DFT results

bare W(110) versus amorphous SiO2 with 4.1 OH per nm², initial uptake of tetrakis(ethylmethylamido)hafnium after the inhibitor 3-hexyne (100 Pa; a layer with a one-molecule gap in each cell wherever it stays), precursor at 10 Pa by transition-state theory on optB88-vdW//r2SCAN+rVV10 (no better than guessing on published processes) (remark: r2SCAN+rVV10 missed its lab check on sticking probabilities; first steps on ideal surfaces, not a film's selectivity; one patch of a glass that a learned potential made; the slab has a lower form; this approach missed its lab check on selectivity; uptake on SiO2 may be too high; uptake on W(110) is rough) => log10(R_W(110)/R_SiO₂) for uptake at 150 °C -6.1, log10(R_W(110)/R_SiO₂) for uptake at 250 °C -7.1, log10(R_W(110)/R_SiO₂) for uptake at 350 °C -7.7
3C-SiC, point defect Y_Si, charge -1, no free-carrier scattering, 1e20 defects/cm³ by r2SCAN + T-matrix and Boltzmann transport (remark: this method missed its lab check on dopants that give free carriers; the defect's scattering is probably a little low; may not be converged in the phonon mesh) => phonon thermal conductivity k_ph at room temperature for a Casimir length of 20 nm 30.0 W/(m·K), phonon thermal conductivity k_ph at room temperature for a Casimir length of 100 nm 64.4 W/(m·K), phonon thermal conductivity k_ph at room temperature for a Casimir length of 1000 nm 99.6 W/(m·K)
bare copper(111), bis(dimethylamino)dimethylsilane adsorbed, 0.88 nm² cell by transition-state theory on optB88-vdW//r2SCAN+rVV10 (remark: not checked against measurements) => activation energy for molecular desorption from the Arrhenius equation at 250 °C 0.85 eV, log10[k_des,mol (s⁻¹)] at 150 °C 9.5, log10[k_des,mol (s⁻¹)] at 250 °C 11.5, log10[k_des,mol (s⁻¹)] at 350 °C 12.8
amorphous SiO₂ surface with 1.4 free OH/nm², etch step (*O)3SiF + HF(g) → (*O)2SiF2 + *OH (HF breaking the Si-O back bond, with a neighbouring group of the surface as the proton's relay), at the Si that starts bonded to F at 1.58, O at 1.63, O at 1.63 and O at 1.65 Å, whose 1.63 Å bond breaks, 1.45 nm² cell by r2SCAN+rVV10 (remark: one patch of a glass that a learned potential made; one site of one small amorphous model; the surface is metastable, as it has a lower form) => highest occupied level of the slab relative to the vacuum level before reaction -8.04 eV, E_LUMO − E_vac of the slab before reaction -2.21 eV
gas-phase HI activation by Mo(CO)₅ through oxidative addition to yield MoHI(CO)₅ by ωB97M-V//ωB97X-D3(BJ) (remark: this method missed its lab check on activation energies; part of the path wasn't followed, so the barrier may be higher; one step's saddle wasn't found in DFT) => enthalpy change at 298 K from the separated reactants to the singlet activated complex of step 2 of 2 -66.7 kJ mol⁻¹
zinc blende ZnSe [F-43m, cubic], point defect Al_Zn, charge +1, Td symmetry by RPBE at r2SCAN's lattice => average distance between the defect Al and its 4 neighbouring Se atoms in a supercell of 64 lattice sites sampled at a single k-point 2.412 Å
Σ31 (651)[-111] symmetric tilt grain boundary in CsCl-type RuAl by RPBE (remark: not checked against measurements) => work of separation 3.02 J m-2
amorphous HfO₂ with 6.7 OH groups/nm², N atom (bonded to 2 C and Hf, and to Hf of the surface) of intact adsorbed Hf(NMe2)4, coverage 0.84 per nm² by PBEsol ΔSCF on r2SCAN+rVV10 geometries (remark: not checked against measurements; one small patch, and a learned potential made the glass; at best metastable, as a reacted form is lower; a bond of the surface opens) => N 1s binding energy shift relative to N bonded to 2 C and one Hf in gas-phase TDMAH -0.15 eV
bare tungsten(110), MoCl5 adsorbed on a full inhibitor layer of 1,3-dimethylimidazol-2-ylidene (bound by IMe → C5H7N2* + ½ H2; 3.4 per nm²), 1.48 nm² cell by r2SCAN+rVV10 => shortest adsorbate–surface Cl–W distance (Cl of the adsorbate, W of the surface) 2.58 Å, height of the precursor Mo atom above the topmost heavy atom of the undisturbed layer 0.8 Å, net Bader charge on the adsorbed molecule -1.59 e
COS bound to hydroxylated monoclinic ZrO₂(-111), areal density of bridging OH 4.5/nm², coverage 0.75 per nm², intact by RPBE-D3//r2SCAN+rVV10 (remark: not checked against measurements; a bond of the surface opens) => adsorption energy, negative when adsorption is favourable -0.52 eV
clean (010)-oriented NiSi surface (Pnma convention, b shorter than a and c), Si atom (bonded to 2 H and 2 Cl, and to Si of the surface) of intact adsorbed SiH2Cl2, coverage 0.89 per nm² by r2SCAN on r2SCAN+rVV10 geometries (remark: the thin slab distorts; the surface is metastable, as it has a lower form; at best metastable, as a reacted form is lower) => ground-state QTAIM charge of Si 1.70 e, final-state Bader charge of Si, including the core-hole charge 0.69 e, adsorbate Bader electron gain in the core-hole state (overstates charge transfer) 1.00
the reaction Ta(NH2)Cl* → Ta(NH2)* + Cl* on N-terminated ε-TaN(10-11) by r2SCAN+rVV10//rev-vdW-DF2 (remark: the same calculation in rev-vdW-DF2 missed its lab check) => activation energy from the adsorbed reactant 0.72 eV
ferroelectric o-phase (Pca21) Hf₀.₅Zr₀.₅O₂ (111) layer between two grounded Ru (0001) contacts, 6 cation planes thick, ordered alloy, hcp Ru strained to fit the film, abrupt single-domain model, polarization counted from cubic fluorite, with 1/2 F added for each outermost cation at its top interface by TASK on r2SCAN+rVV10 geometries (remark: not checked against measurements; such voltages were far off in lab checks, mostly with the wrong sign) => built-in voltage V_bi (top minus bottom electron barrier, D = 0) -0.06 V
InGaZnO4 [P2/m], Al on Zn's site next to interstitial O, Ga and Zn ordered in rows, charge -1, C1 symmetry, local vibrational mode: the 3rd highest of 5 found about its light atoms, mostly of atoms other than the defect's O and Al by RPBE at r2SCAN's lattice (remark: its lab check passed, but had no case like this; further local modes may be missing) => harmonic vibrational frequency (84-site supercell, single k-point) 782 cm-1
amorphous-phase Hf₂Si₂O₅N₂, reaction Hf-N + H2O → Hf-OH + H-N of one molecule with one Hf-N bond, at one 2.08 Å bond picked for a low transition state and for a low product, with the attacked Hf bonded to 3 N and 2 O, and the leaving N to 1 Si and 2 Hf at angles of 97° and 117° to the bond, with the molecule beside it, before it reacts by r2SCAN+rVV10 (remark: a learned potential made the glass; other bonds change too) => Bader charge on the attacked Hf atom 2.45 e, Bader effective charge of the departing N atom -1.97 e, net atomic charge of the molecule's O from Bader analysis -1.35 e, AIM charge on the hydrogen atom being transferred 0.62 e
Co(CO)(ads) → Co(ads) + CO(ads) on CoSi₂(110) with mixed Co/Si termination by RPBE//rev-vdW-DF2 (remark: this method puts whole depositions too far uphill) => reaction energy for separately adsorbed reactants and products -0.23 eV
cyclo[CH₂CH₂CH₂CH₂CHCH]* → cyclo[CH₂CH₂CH₂CHCHCH]* + H* on Mo(321) by harmonic transition-state theory on optB88-vdW//rev-vdW-DF2 (remark: the same calculation in rev-vdW-DF2 missed its lab check on barriers) => 200 °C forward rate constant, log10(k/s⁻¹) 11.0, 300 °C forward rate constant, log10(k/s⁻¹) 11.5, 400 °C forward rate constant, log10(k/s⁻¹) 11.8, log10 k_b (s⁻¹ per site, unit coverages) at 300 °C 3.6, log10 of the reactive sticking probability at 300 °C 0.0
wurtzite GaN, point defect Pt_Ga, neutral, 3 unpaired electrons, 1e20 defects/cm³, averaged over directions by PBEsol (partly with r2SCAN force constants) + T-matrix and Boltzmann transport (remark: the same calculation in r2SCAN missed its lab check; leaves out scattering by the defect's spin or reorientation) => reduction in lattice thermal conductivity at room temperature 60 %, Δ(1/κ) at room temperature 6.8 m K/kW
electron ionization of gaseous RuF₂(CO) with neutral loss of RuF₂ to leave CO⁺ and 2 free electrons by PBE0-D3(BJ)//ωB97X-D3(BJ) (remark: not checked against measurements) => E_th (thermochemical, 0 K) 15.19 eV
bare Ir(111), C atom (in C5H5; bonded to H and 2 C, and to Ir of the surface; C-C 1.49 Å, C-surface Ir 2.11 Å) of the adsorbed product of the step RuCp2 → Ru(C5H5)* + C5H5*, coverage 0.98 per nm² by RPBE ΔSCF on r2SCAN+rVV10 geometries (remark: not checked against measurements; the product may have lower forms) => C 1s core-level shift relative to C bonded to H, 2 C and Ru in gas-phase RuCp2 (adsorbate-free surface's work function added) -0.69 eV
reaction Ti(N(CH3)2)* → Ti(CH3NCH2)* + H* on Si-terminated C49-TiSi2(021) (axes a < c < b) by r2SCAN+rVV10//rev-vdW-DF2 (remark: the same calculation in rev-vdW-DF2 missed its lab check; the barrier may be too low, as DFT didn't follow the whole path) => activation energy from the adsorbed reactant 1.05 eV
hydrogen-covered Si(001)-(2×1) surface, apart from the reaction site, with one tin atom directly underneath that site, reaction SiH2Cl2(g) → SiH2Cl* + Cl* (dissociative adsorption) at the two atoms of one dimer (bare Si and bare Si), 2.36 nm² cell by r2SCAN+rVV10 (remark: not checked against measurements) => adsorption energy of the reactant before it reacts (negative values mean binding) -0.39 eV, reaction energy from separated reactants to product -2.35 eV
isolated V atom on substrate-free 1H-MoS₂ single layer with a through-thickness S divacancy, one S atom missing from each face at the same lateral site by RPBE on r2SCAN+rVV10 geometries (remark: not checked against measurements) => penetration barrier through the sheet from the landing site 2.66 eV
amorphous indium-zinc oxide (1:2 In:Zn), In atom (bonded to 5 O; 3.93 Å from the defect) at interstitial H (charge -1; as H on metal; nearest metals Zn at 1.6 Å, In at 1.9 Å, Zn at 2.7 Å, Zn at 2.8 Å and Zn at 2.8 Å) by LAK on r2SCAN geometries (remark: such values missed their lab check, which had only other elements; a learned potential made the glass; the structure isn't a minimum in HSE06; usually not the lowest form at this charge; the sign means little, as η is near 1) => indium-115 quadrupolar coupling C_Q -138 MHz
amorphous indium-gallium oxide (1:5 In:Ga), H atom (neighbours Ga at 2.06 Å (which has 4 O); nearest O at 2.21 and 2.46 Å; H at 2.20 Å) with the most spin in its sphere at an O vacancy holding two H (charge +1; as two H on metals; the missing O was bonded to 1 In and 3 Ga; nearest metals Ga at 2.1 Å, Ga at 2.3 Å, In at 2.3 Å, Ga at 2.9 Å and In at 3.6 Å) by HSE06 on r2SCAN geometries (remark: a learned potential made the glass; the structure isn't a minimum in HSE06; this form is never the stable one in HSE06) => s-channel spin population in the atom's projector augmented-wave sphere 0.319 electrons
amorphous indium-zinc oxide (1:3 In:Zn), Zn atom (neighbours O at 1.94, 2.00 and 2.00 Å; nearest metal Zn at 2.84 Å; 1.94 Å from the defect) with the most spin in its sphere at an O vacancy (charge +1; the missing O was bonded to 1 In and 3 Zn; nearest metals Zn at 1.9 Å, Zn at 2.0 Å, Zn at 2.1 Å, In at 2.2 Å and Zn at 3.1 Å) by LAK on r2SCAN geometries (remark: a learned potential made the glass; it may ionize in a larger cell; this form is never the stable one in HSE06) => s-channel spin population in the atom's projector augmented-wave sphere 0.064 electrons, p-orbital spin population in the atom's PAW sphere 0.059 electrons, atomic d spin population ρ_d within the PAW radius -0.006 electrons
gas-phase dissociation BH(OiPr) → BH + OiPr by ωB97M-V//ωB97X-D3(BJ) (remark: not checked against measurements) => ΔE_diss(0 K) 5.09 eV
Si-terminated C40 NbSi2(10-11) with a flat, clean surface, cut with its top layer 0.50 Å above the next (Nb/Si) layer, primitive surface cell by PBEsol + Boltzmann transport (remark: the same calculation in r2SCAN missed its lab check on pure metals) => surface diffuseness 1 − p (0 = fully specular) 0.540, ⟨Δρ·d⟩ per surface, average over current directions, thick film 21.59 μΩ cm nm, dρ/d(1/t) per surface in the thick-film limit, J ∥ [1-210] 17.52 μΩ cm nm, dρ/d(1/t) per surface in the thick-film limit, J ∥ [10-1-2] 25.68 μΩ cm nm, surface diffuseness 1 − p of the unrelaxed structure (0 = fully specular) 0.533, (ρ − ρ_bulk)·d per surface of a thick film in the fully diffuse limit 39.99 μΩ cm nm
the fcc Cu(111) / fcc Rh(111) junction, listed from the bottom up, matched at 16:13 surface cells, strained by up to 2.2%, each crystal's close-packed rows turned from the last one's by 14° by RPBE (remark: the same calculation in r2SCAN missed its lab check; an idealized interface) => adhesion work of Rh atop Cu 2.56 J m-2
(110) face of bare tantalum, ordered monolayer of the phosphonic acid C12H27O3P (R-PO(OH)2 → RPO3* + H2, R = dodecyl) by optB88-vdW on rev-vdW-DF2 geometries (remark: not checked against measurements; a small difference, which magnifies errors) => differential reaction energy per molecule from 3.72 to 4.35 molecules/nm² (negative = favorable) -4.3 eV, differential reaction energy per molecule from 4.35 to 5.21 molecules/nm² (negative = favorable) -3.6 eV
adsorbed CH₃N(CH)CHCN(CH₂)CH₃ on Co(0001) by r2SCAN+rVV10//rev-vdW-DF2 (remark: the same calculation in rev-vdW-DF2 missed its lab check; its magnetic state may differ from rev-vdW-DF2's) => formation energy referenced to gas-phase CH₄, NH₃ and H₂ 7.43 eV
ferroelectric LiNbO₃, point defect Bᵢ by r2SCAN with HSE06 band edges (remark: a lower state may be missing; a charge may not be stable; the host's gap is unsure) => E(1+/1-) - E_VBM 4.94 eV, E_CBM - E(1+/1-) 0.09 eV